First-principles data

VKCl₃ [No. 194] | r²SCAN+U | volume per atom: 25 Å³/atom
NbGd₂B₆ [No. 191] | GGA-PBE | volume per atom: 11 Å³/atom
SrCm₂O₄ [No. 63] | r²SCAN | volume per atom: 16 Å³/atom
AuCuPdSc [No. 129] | r²SCAN | volume per atom: 16 Å³/atom